diffusion of the pair of substitutional Sn and a vacancy on Al sites along the Σ5 (310)[001] symmetric tilt grain boundary in θ-CuAl2
functional: GGA-PBEsol
remark: not checked against measurements
segregation energy relative to the same defect in bulk CuAl₂ (negative = favourable): -1.09 eV